* TaO$_{2}$I (Cmcm): r²SCAN+D4 E$_{f}$ -2.38 eV/atom
* TaNa$_{7}$As$_{4}$ (P-43m): r²SCAN+rVV10 E$_{f}$ -0.55 eV/atom
* LuIn11P12S48 (P2), no spin: r²SCAN+rVV10 E$_{f}$ -0.53 eV/atom
* Sn$_{2}$CrTlSe$_{6}$ (Cmcm): r²SCAN+rVV10 E$_{f}$ -0.56 eV/atom
* AcLiSb$_{2}$Te (P4/nmm): r²SCAN+rVV10 E$_{f}$ -1.06 eV/atom
* HgPdRa (P-62m): r²SCAN E$_{f}$ -0.51 eV/atom
* ThCl$_{3}$ (P6$_{3}$/m): HSE E$_{f}$ -2.13 eV/atom
* NaCl-type HfC: r²SCAN E$_{f}$ -1.09 eV/atom [experiment: formation enthalpy -219 kJ/mol (NaCl type)]
* MgHfZr (P4/nmm): r²SCAN E$_{f}$ 0.00 eV/atom
* Fr$_{3}$BP$_{2}$ (P2$_{1}$/c): r²SCAN+rVV10 E$_{f}$ -0.50 eV/atom
* Pr4Sc3Rh5O18 (P21): r²SCAN E$_{f}$ -2.55 eV/atom
* Zn$_{2}$Rb$_{6}$O$_{5}$ (C2/m): r²SCAN+rVV10 E$_{f}$ -1.40 eV/atom
* Bi2InAlSe5 (R3m): optB86b-vdW E$_{f}$ -0.47 eV/atom
* Al$_{2}$CuSe$_{3}$I (Cm): GGA-PBEsol E$_{f}$ -0.64 eV/atom
* OsPtO$_{4}$ (Cmmm): GGA-PBEsol E$_{f}$ -0.80 eV/atom
* ordered KIn$_{0.5}$Al$_{0.5}$F$_{4}$ (P1): r²SCAN E$_{f}$ -3.28 eV/atom